- Co2FeSi (Fm-3m): r2SCAN upper limit of the phonon spectrum 388 1/cm, centroid of the phonon DOS 256 1/cm, Debye temperature from the first moment of the phonon density of states 491 K, maximum phonon gap 25 1/cm, zero-point vibrational energy 47.6 meV/atom, mass-specific isochoric heat capacity at 298 K 0.433 J/(g K)
- thallium arsenic selenide (R3m, No. 160): r²SCAN+rVV10 upper limit of the phonon spectrum 248 1/cm, zone-center wavenumber νLO of the highest longitudinal mode 246 1/cm, centroid of the phonon DOS 90 1/cm, Debye temperature from the first moment of the phonon density of states 172 K, maximum phonon gap 91 1/cm, zero-point vibrational energy 16.7 meV/atom
- yttrium platinum borocarbide (I4/mmm, No. 139): r2SCAN upper limit of the phonon spectrum 1373 1/cm, centroid of the phonon DOS 333 1/cm, Debye temperature from the first moment of the phonon density of states 639 K, maximum phonon gap 419 1/cm, zero-point vibrational energy 61.9 meV/atom, mass-specific isochoric heat capacity at 298 K 0.233 J/(g K)
- caesium antimony bromide (P-3m1, No. 164): r²SCAN+rVV10 upper limit of the phonon spectrum 211 1/cm, centroid of the phonon DOS 79 1/cm, Debye temperature from the first moment of the phonon density of states 151 K, maximum phonon gap 15 1/cm, zero-point vibrational energy 14.7 meV/atom, mass-specific isochoric heat capacity at 298 K 0.252 J/(g K)
- rock-salt GaTe (Fm-3m): r2SCAN upper limit of the phonon spectrum 154 1/cm, centroid of the phonon DOS 91 1/cm, Debye temperature from the first moment of the phonon density of states 175 K, maximum phonon gap 0 1/cm, zero-point vibrational energy 17.0 meV/atom, mass-specific isochoric heat capacity at 298 K 0.248 J/(g K) [measured: GaTe (monoclinic, C2/m): Debye temperature = 158 K]
- ScIn2AlO6 (R3, No. 146): r2SCAN upper limit of the phonon spectrum 706 1/cm, zone-center wavenumber νLO of the highest longitudinal mode 706 1/cm, centroid of the phonon DOS 372 1/cm, Debye temperature from the first moment of the phonon density of states 714 K, maximum phonon gap 25 1/cm, zero-point vibrational energy 69.3 meV/atom
- vacancy-ordered double perovskite rubidium hexachlorozirconate: r²SCAN+rVV10 upper limit of the phonon spectrum 359 1/cm, zone-center wavenumber νLO of the highest longitudinal mode 355 1/cm, centroid of the phonon DOS 139 1/cm, Debye temperature from the first moment of the phonon density of states 268 K, maximum phonon gap 96 1/cm, zero-point vibrational energy 25.9 meV/atom
- gold(II) fluoride (Immm, No. 71): r²SCAN+rVV10 upper limit of the phonon spectrum 450 1/cm, zone-center wavenumber νLO of the highest longitudinal mode 450 1/cm, centroid of the phonon DOS 213 1/cm, Debye temperature from the first moment of the phonon density of states 409 K, maximum phonon gap 12 1/cm, zero-point vibrational energy 39.7 meV/atom
- dipotassium diselenide (P-62m, No. 189): r²SCAN+rVV10 upper limit of the phonon spectrum 272 1/cm, centroid of the phonon DOS 112 1/cm, Debye temperature from the first moment of the phonon density of states 215 K, maximum phonon gap 80 1/cm, zero-point vibrational energy 20.8 meV/atom, mass-specific isochoric heat capacity at 298 K 0.410 J/(g K)
- EuZn2Ge2 (P4/nmm, No. 129): r2SCAN upper limit of the phonon spectrum 247 1/cm, centroid of the phonon DOS 129 1/cm, Debye temperature from the first moment of the phonon density of states 248 K, maximum phonon gap 41 1/cm, zero-point vibrational energy 24.1 meV/atom, mass-specific isochoric heat capacity at 298 K 0.281 J/(g K)
- TaNiP (Pnma, No. 62): r2SCAN (remark: may be too low, without LO-TO splitting) upper limit of the phonon spectrum 419 1/cm
- NbSe2Cl2 (P-1): r²SCAN+rVV10 upper limit of the phonon spectrum 356 1/cm, zone-center wavenumber νLO of the highest longitudinal mode 355 1/cm, centroid of the phonon DOS 190 1/cm, Debye temperature from the first moment of the phonon density of states 365 K, maximum phonon gap 46 1/cm, zero-point vibrational energy 35.4 meV/atom
- lithium chlorosulfate (C2/m, No. 12): r²SCAN+rVV10 upper limit of the phonon spectrum 1370 1/cm, zone-center wavenumber νLO of the highest longitudinal mode 1370 1/cm, centroid of the phonon DOS 451 1/cm, Debye temperature from the first moment of the phonon density of states 866 K, maximum phonon gap 409 1/cm, zero-point vibrational energy 84.0 meV/atom
- Cd3BeS4 (P-43m, No. 215): r2SCAN upper limit of the phonon spectrum 494 1/cm, zone-center wavenumber νLO of the highest longitudinal mode 492 1/cm, centroid of the phonon DOS 219 1/cm, Debye temperature from the first moment of the phonon density of states 421 K, maximum phonon gap 118 1/cm, zero-point vibrational energy 40.8 meV/atom
- BaIr2In9 (P6/mmm, No. 191): r2SCAN upper limit of the phonon spectrum 256 1/cm, centroid of the phonon DOS 104 1/cm, Debye temperature from the first moment of the phonon density of states 200 K, maximum phonon gap 69 1/cm, zero-point vibrational energy 19.4 meV/atom, mass-specific isochoric heat capacity at 298 K 0.187 J/(g K)
- MgTe2O5 (Pbcn, No. 60): r2SCAN upper limit of the phonon spectrum 817 1/cm, centroid of the phonon DOS 339 1/cm, Debye temperature from the first moment of the phonon density of states 650 K, maximum phonon gap 51 1/cm, zero-point vibrational energy 63.0 meV/atom, mass-specific isochoric heat capacity at 298 K 0.433 J/(g K)